Computed values

compound & symmetry & functional & remark & mixing energy relative to ScInAl2N4 and ScInGa2N4 in the P2/m structure [meV/atom] \\
\hline
ordered Sc0.25In0.25Al0.25Ga0.25N & No. 10 & LDA & doubtful: it includes the strain energy of another functional's geometry & 13.20 \\